DFT (r2SCAN) gives TaNbFe (I4mm) an imaginary part of the interband dielectric function at 0.5 eV of 55, an imaginary part of the interband dielectric function at 0.75 eV of 41, an imaginary part of the interband dielectric function at 1 eV of 43, an imaginary part of the interband dielectric function at 1.25 eV of 45, an imaginary part of the interband dielectric function at 1.5 eV of 40 and an imaginary part of the interband dielectric function at 2 eV of 29.
DFT (r2SCAN) gives Hf4VBi2 (I4/mcm) an imaginary part of the interband dielectric function at 3 eV of 17 and an imaginary part of the interband dielectric function at 5 eV of 12.
DFT (r2SCAN) predicts that YPt2 (Fd-3m) has an imaginary part of the interband dielectric function at 3 eV of 13 and an imaginary part of the interband dielectric function at 5 eV of 5.4.
DFT (r2SCAN) gives TaPdPt (Ama2) an imaginary part of the interband dielectric function at 0.5 eV of 2.9, an imaginary part of the interband dielectric function at 0.75 eV of 3.6, an imaginary part of the interband dielectric function at 1 eV of 12, an imaginary part of the interband dielectric function at 1.25 eV of 15, an imaginary part of the interband dielectric function at 1.5 eV of 8.4 and an imaginary part of the interband dielectric function at 2 eV of 14.
DFT (r2SCAN) gives WRh5Ga4 (P4/mmm) an imaginary part of the interband dielectric function at 3 eV of 16 and an imaginary part of the interband dielectric function at 5 eV of 8.2.
DFT (r2SCAN) gives CaY2S3 (P-3m1) an imaginary part of the interband dielectric function at 3 eV of 0.68 and an imaginary part of the interband dielectric function at 5 eV of 4.2.
DFT (r2SCAN) predicts that CuGa3 (P4/mmm) has an imaginary part of the interband dielectric function at 3 eV of 7.5 and an imaginary part of the interband dielectric function at 5 eV of 3.2.
DFT (r2SCAN) gives Ca2MgIr2 (Immm) an imaginary part of the interband dielectric function at 0.5 eV of 28, an imaginary part of the interband dielectric function at 0.75 eV of 18, an imaginary part of the interband dielectric function at 1 eV of 13, an imaginary part of the interband dielectric function at 1.25 eV of 13, an imaginary part of the interband dielectric function at 1.5 eV of 15 and an imaginary part of the interband dielectric function at 2 eV of 13.
DFT (r2SCAN) gives Y2HfP3 (I4/mmm) an imaginary part of the interband dielectric function at 3 eV of 10 and an imaginary part of the interband dielectric function at 5 eV of 8.9.
r²SCAN+rVV10 gives Mg2RhBi5 (Cmcm) an imaginary part of the interband dielectric function at 0.5 eV of 53, an imaginary part of the interband dielectric function at 0.75 eV of 60, an imaginary part of the interband dielectric function at 1 eV of 52, an imaginary part of the interband dielectric function at 1.25 eV of 37, an imaginary part of the interband dielectric function at 1.5 eV of 33 and an imaginary part of the interband dielectric function at 2 eV of 26.
DFT (r2SCAN) predicts that Ti3NbC2P2 (P3m1) has an imaginary part of the interband dielectric function at 3 eV of 16 and an imaginary part of the interband dielectric function at 5 eV of 11.
DFT (r2SCAN) predicts that La2Pd4AsP3 (P-4m2) has an imaginary part of the interband dielectric function at 3 eV of 12 and an imaginary part of the interband dielectric function at 5 eV of 7.0.
DFT (r2SCAN) gives fcc palladium an imaginary part of the interband dielectric function at 3 eV of 8.7 and an imaginary part of the interband dielectric function at 5 eV of 5.0.
DFT (r2SCAN) predicts that Ca3Au2Zn2P4 (P-3m1) has an imaginary part of the interband dielectric function at 3 eV of 14 and an imaginary part of the interband dielectric function at 5 eV of 8.3.
DFT (r2SCAN) gives PtAuIn2 (P-3m1) an imaginary part of the interband dielectric function at 3 eV of 10 and an imaginary part of the interband dielectric function at 5 eV of 5.4.
DFT (r2SCAN) predicts that VPt5Ge (P4/mmm) has an imaginary part of the interband dielectric function at 0.5 eV of 31, an imaginary part of the interband dielectric function at 0.75 eV of 31, an imaginary part of the interband dielectric function at 1 eV of 27, an imaginary part of the interband dielectric function at 1.25 eV of 29, an imaginary part of the interband dielectric function at 1.5 eV of 32 and an imaginary part of the interband dielectric function at 2 eV of 37.
r²SCAN+rVV10 gives KHgSb (P63/mmc) an imaginary part of the interband dielectric function at 0.5 eV of 11, an imaginary part of the interband dielectric function at 0.75 eV of 9.4, an imaginary part of the interband dielectric function at 1 eV of 8.9, an imaginary part of the interband dielectric function at 1.25 eV of 6.8, an imaginary part of the interband dielectric function at 1.5 eV of 6.0 and an imaginary part of the interband dielectric function at 2 eV of 5.9.
r²SCAN+rVV10 gives Cs2CaYbAs2 (P-4m2) an imaginary part of the interband dielectric function at 3 eV of 6.2 and an imaginary part of the interband dielectric function at 5 eV of 4.9.
DFT (r2SCAN) predicts that LaPdPb (P-62m) has an imaginary part of the interband dielectric function at 3 eV of 15 and an imaginary part of the interband dielectric function at 5 eV of 9.1.
DFT (r2SCAN) gives MnB4 (manganese tetraboride) (Pnnm) an imaginary part of the interband dielectric function at 0.5 eV of 11, an imaginary part of the interband dielectric function at 0.75 eV of 14, an imaginary part of the interband dielectric function at 1 eV of 15, an imaginary part of the interband dielectric function at 1.25 eV of 15, an imaginary part of the interband dielectric function at 1.5 eV of 10 and an imaginary part of the interband dielectric function at 2 eV of 13.
DFT (r2SCAN) gives Sc4IrPd2Ag (R-3m) an imaginary part of the interband dielectric function at 3 eV of 5.4 and an imaginary part of the interband dielectric function at 5 eV of 11.
DFT (r2SCAN) gives SrMgAg2Au4 (R-3m) an imaginary part of the interband dielectric function at 0.5 eV of 52, an imaginary part of the interband dielectric function at 0.75 eV of 57, an imaginary part of the interband dielectric function at 1 eV of 43, an imaginary part of the interband dielectric function at 1.25 eV of 25, an imaginary part of the interband dielectric function at 1.5 eV of 17 and an imaginary part of the interband dielectric function at 2 eV of 13.
DFT (r2SCAN) gives TaNb2Rh (P42/mmc) an imaginary part of the interband dielectric function at 0.5 eV of 93, an imaginary part of the interband dielectric function at 0.75 eV of 77, an imaginary part of the interband dielectric function at 1 eV of 57, an imaginary part of the interband dielectric function at 1.25 eV of 53, an imaginary part of the interband dielectric function at 1.5 eV of 52 and an imaginary part of the interband dielectric function at 2 eV of 37.
DFT (r2SCAN) gives La3Mg3Pt2Cu (P-62m) an imaginary part of the interband dielectric function at 0.5 eV of 92, an imaginary part of the interband dielectric function at 0.75 eV of 50, an imaginary part of the interband dielectric function at 1 eV of 35, an imaginary part of the interband dielectric function at 1.25 eV of 31, an imaginary part of the interband dielectric function at 1.5 eV of 22 and an imaginary part of the interband dielectric function at 2 eV of 16.